DFT results

PBEsol predicts that V4AlB5 (No. 38) has a mean atomic volume of 9.4 A^3/atom. PET-OMAD-S (machine-learned potential) predicts that V4W3 (No. 139) has a mean atomic volume of 14.1 A^3/atom. PET-MAD-S 1.6 (machine-learned potential) gives LaTl5Te4 (No. 12) a mean atomic volume of 38.6 A^3/atom. SevenNet-l3i5 (machine-learned potential) gives Fe2CoPt (No. 119) a mean atomic volume of 12.5 A^3/atom. MACE-MPA-0 (machine-learned potential) gives YMo4Cu3O12 (No. 204) a mean atomic volume of 11.5 A^3/atom. r2SCAN predicts that SrS6 (C2/c) (remark: doubtful) has a mean atomic volume of 27.0 A^3/atom. r2SCAN+D3(BJ) predicts that ordered In0.5Al0.5S0.25Se0.75 (No. 6) has a mean atomic volume of 26.2 A^3/atom. r2SCAN predicts that Au2CuAgIn4Te8 (No. 38) has a mean atomic volume of 32.7 A^3/atom. HSE06 gives ordered PbS0.2Se0.6Te0.2 (No. 8) a mean atomic volume of 29.8 A^3/atom. rev-vdW-DF2 gives B6P5N (No. 189) a mean atomic volume of 15.7 A^3/atom. PBEsol predicts that Sn3PtTe8 (No. 164) has a mean atomic volume of 28.5 A^3/atom. HSE06 predicts that CoNi4 (No. 87) has a mean atomic volume of 11.2 A^3/atom. r2SCAN predicts that BaCaCdAsBi (No. 36) has a mean atomic volume of 31.8 A^3/atom. HSE06 predicts that ordered Pt2Al2.5In0.5 (No. 8) has a mean atomic volume of 16.6 A^3/atom. PET-MAD-S 1.6 (machine-learned potential) gives RbTlIn2I2Cl2 (P2/m) a mean atomic volume of 39.9 A^3/atom. PET-MAD-S 1.6 (machine-learned potential) gives Pb5HgSe6 (No. 12) a mean atomic volume of 28.7 A^3/atom. PBEsol predicts that Cu4ZrSnS6 (No. 8) (remark: doubtful: it relaxed to a cell whose proportions differ from the given one's by over 8%) has a mean atomic volume of 19.5 A^3/atom. SG4 gives MoPdSe4 (P21/c) a mean atomic volume of 18.8 A^3/atom. r2SCAN gives Cs2K2OsO4 (No. 12) a mean atomic volume of 22.1 A^3/atom. r2SCAN predicts that Bi3As5Te6 (Pm) has a mean atomic volume of 30.4 A^3/atom. r2SCAN gives half-Heusler TiNiGe (No. 216) a mean atomic volume of 14.8 A^3/atom. PET-OMat-S (machine-learned potential) predicts that Hf2ZrNi4Si4 (No. 71) has a mean atomic volume of 14.1 A^3/atom. SCAN0 predicts that Li2TlAsS4 (I-42m) has a mean atomic volume of 22.3 A^3/atom. r2SCAN+SOC predicts that CaMgAuIn (No. 12) has a mean atomic volume of 23.6 A^3/atom. WC predicts that ordered SrTe1.5Se1.5 (No. 8) has a mean atomic volume of 27.5 A^3/atom. PBEsol predicts that Ta3NbV (No. 12) has a mean atomic volume of 16.7 A^3/atom. PET-OMAD-S (machine-learned potential) predicts that LiAl4InS4Se4 (No. 111) has a mean atomic volume of 22.9 A^3/atom. PBEsol predicts that LaScCuNi3 (No. 156) has a mean atomic volume of 16.6 A^3/atom. PET-MAD-S 1.6 (machine-learned potential) predicts that Fr2NiCl6 (No. 225) has a mean atomic volume of 29.9 A^3/atom. PBEsol gives Zn2PbSiAs4 (No. 42) a mean atomic volume of 23.7 A^3/atom. PBEsol gives Sc6C2Bi3 (No. 139) a mean atomic volume of 21.1 A^3/atom. r2SCAN gives ordered MgAl1.5Ga0.5O4 (No. 166) a mean atomic volume of 9.7 A^3/atom.